Task: estimate the anisotropic Eliashberg theory in PBEsol result for tetragonal HfSb2 (space group P4/nmm).
Answer: superconducting temperature by anisotropic Eliashberg theory 1.3 K

Q: What does r2SCAN+rVV10 give for trigonal Cl6Eu2Sn (space group P-3m1)?
A: The density is 4.32 g/cm³ and the cohesive energy is 4.05 eV/atom.

Task: estimate the r2SCAN+rVV10 result for tetragonal AuI (space group P4_2/ncm).
Answer: formation energy -0.03 eV/atom
When it is measured, the formation enthalpy is 0 eV/atom (298 K).

Q: What does hybrid DFT (HSE06) give for Rb3PO4 (space group P213)?
A: The calculated band gap is 5.64 eV.

Q: What does DFT (r2SCAN) give for hexagonal HfS2Tl (space group P6_3/mmc)?
A: The density is 7.42 g/cm³, the energy above competing phases is 116 meV/atom, the cohesive energy is 4.83 eV/atom and the states at Fermi level is 0.48 per eV per atom.

Q: What does r2SCAN+rVV10 give for orthorhombic F2O2W (space group Cmcm)?
A: The net magnetic moment is 0.00 μB/atom.

Task: estimate the HSE06+D3 result for hexagonal CLiNaO3 (space group P6_3/m).
Answer: net magnetic moment 0.00 μB/atom

Task: estimate the r2SCAN+rVV10 result for YRh2Si (space group R-3m).
Answer: density 8.18 g/cm³, energy above competing phases 15 meV/atom, cohesive energy 6.27 eV/atom and states at Fermi level 0.47 per eV per atom

Q: What does hybrid DFT (HSE06) give for cubic KSi (space group P-43n)?
A: The calculated band gap is 1.82 eV.

Q: What does r2SCAN+D4 give for NbS2Br2 (space group C2/m)?
A: The net magnetic moment is 0.00 μB/atom.

Q: What does DFT (r2SCAN) give for tetragonal BCsN2Na2 (space group I4/mmm)?
A: The net magnetic moment is 0.00 μB/atom.

Q: What does DD-r2SCANH with spin-orbit coupling give for monoclinic BaBr6InSc (space group P2_1)?
A: The excess of the least direct gap over the band gap by DD-r2SCANH is 0.07 eV.

Task: estimate the DFT (r2SCAN) result for hexagonal Na2O2 (space group P-62m).
Answer: density 2.67 g/cm³, energy above competing phases -83 meV/atom and cohesive energy 3.16 eV/atom
Experimentally, it has a density of 2.6 g/cm³ (hexagonal).

Task: estimate the hybrid DFT (HSE06) result for cubic CuLi2Sb (space group F-43m).
Answer: calculated band gap 0.94 eV

Q: What does DFT (r2SCAN) give for hexagonal BaCO3 (space group P6_322)?
A: The calculated band gap is 4.81 eV.

Q: What does an optimally tuned hybrid (PBE-based) give for triclinic B2F7Ga (space group P1)?
A: The tuned share of exact exchange at short range is 61.6 % and the spread of the Wannier function that it's tuned on is 3.52 Å².

Task: estimate the DFT (r2SCAN) result for orthorhombic MgPdSn (space group Pnma).
Answer: volume 21.0 Å³/atom

Q: What does r2SCAN+rVV10 give for rhombohedral Li2O9Si4 (space group R-3)?
A: The lowest optical vibration at Γ is 91 cm⁻¹ and the highest vibration at Γ, with the longitudinal shift is 1271 cm⁻¹.

Q: What does r2SCAN+rVV10 give for hexagonal Au2Cs3Pt (space group P6_3/mmc)?
A: The net magnetic moment is 0.00 μB/atom.

Q: What does r2SCAN+rVV10 give for LuRuH (space group P4/mmm)?
A: The formation energy is -0.54 eV/atom.

Task: estimate the r2SCAN+rVV10 result for tetragonal K5LaTe8 (space group I-4).
Answer: net magnetic moment 0.00 μB/atom

Q: What does DFT (r2SCAN) give for tetragonal AgCu2Se2 (space group P-42_1m)?
A: The share of sunlight that a flat surface absorbs is 66 %, the transmittance of daylight through a film 200 nm thick is 9 %, the reflectance at 633 nm is 13 %, the plasmonic quality −ε1/ε2 at 633 nm is 0.00 and the contrast of the reflectance between polarisations at 633 nm is 0 points.

Task: estimate the DFT (r2SCAN) result for rhombohedral BiHoTe3 (space group R3c).
Answer: density 6.86 g/cm³

Task: estimate the r2SCAN, from the optical spectrum result for trigonal C4KTl (space group P-3m1).
Answer: plasma energy of the free electrons 3.16 eV